Calculated properties

| formula | space group | system | method | remark | result |
|---|---|---|---|---|---|
| Mg2Zn2S3Te | No. 38 | 2 GPa | r2SCAN meta-GGA | - | minimum optical phonon frequency ω_min at the Γ point (imaginary modes negative) 49.93 cm⁻¹ |
| Mo3Rh2Co | No. 187 | - | DFT (PBEsol) | - | polycrystalline transverse sound velocity 3.053 km/s; elastic Debye temperature θD 425.3 K |
| SrCaCu2Ga2 | No. 164 | - | r2SCAN+D3(BJ)+SOC | - | density of electronic states g(E) within roughly 0.2 eV on either side of the Fermi level 0.647 states/eV per atom |
| Sc3IrGa2AlGe2 | No. 38 | - | r2SCAN meta-GGA | - | resistivity ρ at 300 K 40.2 μΩ·cm |
| IrCuMg4 | No. 123 | - | BLYP | - | calculated Eg 0.00 eV |
| Ga8P5Sb3 | No. 6 | - | DFT (PBEsol) | - | formation energy from the elements -0.24 eV per atom |
| Be4CdZn3S8 | No. 156 | - | r2SCAN meta-GGA | - | ρ 3.546 g/cm3; nearest-neighbor distance averaged over all atoms 2.187 Å; cell parameter a 3.648 Å; lattice parameter c 24.43 Å; average S-site bond length (4 nearest neighbors) 2.259 Å |
| A-type Y2O3 | No. 164 | uniaxial strain ε = +2.25% along [1-100] | BEEF-vdW | - | E_strain 1.052 meV/atom; σ (uniaxial, tension positive) 1.042 GPa |
| Hf3SnSe8 | No. 3 | - | MACE-MPA-0 (machine-learned potential) | without LO-TO splitting | top zone-centre optical mode 195 cm⁻¹ |
| Rh2AgSn | Fm-3m | - | r2SCAN meta-GGA | - | volume per atom 15.9 Å³ per atom |
| Ca2Ge2TeSe3 | No. 6 | - | HSE06 hybrid DFT | - | calculated Eg 1.88 eV |
| MoFe3Si2 | No. 123 | uniaxial strain ε = +0.8% along [001] | DFT (PBEsol) | - | density of electronic states g(E) within roughly 0.2 eV on either side of the Fermi level 0.598 states/eV per atom; E_strain 0.788 meV/atom; σ (uniaxial, tension positive) 2.417 GPa |
| Cd4HgZnS6 | No. 156 | same cell size and shape as Cd4HgZnSe6 | Stillinger-Weber (force field) | - | minimum optical phonon frequency ω_min at the Γ point (imaginary modes negative) 36.15 cm⁻¹ |
| In2Ga2AlSb5 | No. 119 | - | r2SCAN meta-GGA | - | electron effective mass 0.03 m_e |
| TaIrCoAl | No. 160 | biaxial ε∥ = -2%, (110) plane | PBEsol+DMFT | - | long-time d-shell moment in the paramagnet (maximum over sites) 1.574 Bohr magnetons; largest equal-time local magnetic moment of any d shell 1.871 Bohr magnetons |
| Cd2HgSe2Te | Cm | - | HSE06 hybrid DFT | - | calculated Eg 0.77 eV |
| RhCuTe4 | No. 10 | 8 GPa | optB88-vdW | - | density of electronic states g(E) within roughly 0.2 eV on either side of the Fermi level 0.444 states/eV per atom |
| Li2BiSbO4 | No. 10 | - | HISS+SOC | - | calculated Eg 1.49 eV |
| ZnHg5Se4Te2 | No. 156 | - | DFT (PBEsol) | - | formation energy from the elements -0.21 eV per atom |
| CsPtH2 | No. 63 | - | HSE06 hybrid DFT | - | formation energy from the elements -0.38 eV per atom |
| ZnPt2Si2 | No. 12 | - | DFT (PBEsol) | - | minimum optical phonon frequency ω_min at the Γ point (imaginary modes negative) 60.51 cm⁻¹ |
| BaPtP2 | No. 10 | - | MS2 | - | volume per atom 23.1 Å³ per atom |
| La2RhPd | No. 38 | - | HSE06 hybrid DFT | - | calculated Eg 0.00 eV |
| Heusler HfCo2Ga | - | - | HSE06 hybrid DFT | doubtful; without LO-TO splitting | top zone-centre optical mode 210 cm⁻¹ |
| ScSe2 | No. 2 | - | r2SCAN+SOC | - | volume per atom 24.5 Å³ per atom |
| Mg2La2Ag3AuIn2 | No. 5 | - | DFT (PBEsol) | doubtful | density of electronic states g(E) within roughly 0.2 eV on either side of the Fermi level 0.612 states/eV per atom |
| CrFe2Pd2 | I4/mmm | at 3 GPa | PBEsol+SOC | doubtful | maximum absolute local orbital moment 0.062 Bohr magnetons |
| Mg3SnSe4 | No. 123 | - | vdW-DF | - | volume per atom 24.5 Å³ per atom |
| EuAl2GaSi | No. 107 | - | r2SCAN meta-GGA | - | net spin moment 1.44 Bohr magnetons per atom |
| Zn3TiRh4 | P4/mmm | on the lattice of Al3TiRh4 | DFT (PBEsol) | without LO-TO splitting | top zone-centre optical mode 270 cm⁻¹ |
| Ca4Bi6O13 | No. 38 | 10 GPa | MACE-MPA-0+D3(BJ) (machine-learned potential) | - | minimum optical phonon frequency ω_min at the Γ point (imaginary modes negative) 59.81 cm⁻¹ |
| TaWSe3Te | No. 156 | biaxial ε∥ = +3%, (0001) plane | rev-vdW-DF2 | - | volume per atom 24.1 Å³ per atom |